| Compound | Symmetry | System | Method | Remark | Result |
|---|---|---|---|---|---|
| hexagonal ZrRh6Ge4 | P-6m2 | neutral carbon interstitial (C_i), 33-atom cell, from the pure elements | BLYP | doubtful: it includes the strain energy of another functional's geometry | defect formation enthalpy ΔH_f 2.12 eV |
| tetragonal lead iron tantalate (Pb2FeTaO6) | I4/m | - | r2SCAN | not the ground state | enthalpy of formation -2.02 eV per atom |
| trigonal RbMnO6I | P312 | neutral manganese self-interstitial (Mn_i), 27-atom cell | PBEsol+U | - | net spin magnetic moment per cell 16 Bohr magnetons; largest local magnetic moment (spin contribution) 4.732 Bohr magnetons |
| rhombohedral RbNaHg2Br6 (11-20) | R-3 | 10.7 Å film | vdW-DF2 | doubtful: the cells may differ in a second way, such as a distortion that only some of them made, so their differences needn't come from the stated change | ionization potential 7.00 eV |
| Zr2N2O | C2/m | - | HSE12s | - | theoretical direct gap E_g,dir 3.240 eV |
| monoclinic Rh3Pt7 (100) | C2/m | 13.7 Å film | PET-MAD-S 1.6 (machine-learned potential) | - | E_surf 2.23 J/m² |
| Cu5Zn2Al | - | (100) thin film, about 7 Å thick ({110} on the underlying tetragonal axes), with Ga for the outermost Al | HSE06 | - | work function 4.29 eV |
| La5Ag2Sn | I4/mcm | Y substituting for La (12-fold site), 1 in 20 | r2SCAN | - | N(E) within ~0.4 eV of E_F 1.143 states/eV per atom |
| tetragonal Cu2CdSnTe4 | I-42m | substitutional antimony impurity at the copper site (Sb_Cu), 1 in 8 | r2SCAN | - | lattice parameter a 6.356 Å; c lattice constant 12.56 Å; doped-site bond distance d_avg, averaged over the 4 nearest neighbours 2.989 Å; relative variation of the volume per atom 4.870 % |
| rhombohedral Rh2NiAl4 | R-3m | neutral nickel self-interstitial (Ni_i), 28-atom cell | HSE03 | - | N(E) within ~0.4 eV of E_F 0.263 states/eV per atom |
| rhombohedral BaSrCuGe (11-20) | R3m | 8.6 Å film | optB88-vdW | - | theoretical band gap E_g 0.00 eV |
| orthorhombic Mg2SbPO6 | Cmcm | - | SOGGA11 | - | reciprocal of the direction-averaged inverse hole effective mass 4.202 m_0 |
| tetragonal TaIrZn2 (100) | I-4m2 | 6.3 Å film | r²SCAN+D3(BJ)+SOC | - | work function 4.67 eV |
| orthorhombic B7N4P3 | Imm2 | - | SevenNet-l3i5+D3(BJ) (machine-learned potential) | doubtful: it relaxed to a cell whose proportions differ from the given one's by over 8% | enthalpy of formation -0.62 eV per atom |
| monoclinic Mg8FePt11Pd8 | Cm | - | HSE06 | - | N(E) within ~0.4 eV of E_F 0.357 states/eV per atom; near-E_F spin polarization -6.47 %; largest local magnetic moment (spin contribution) 3.593 Bohr magnetons |
| Ba3CaFe2O9 | P-3m1 | In substituting for Fe, 1 in 4 | BLYP | doubtful: the moment doesn't fit the electron count, so bands are partly filled on this k-mesh | net spin magnetic moment per cell 3.73 Bohr magnetons; largest local magnetic moment (spin contribution) 2.226 Bohr magnetons |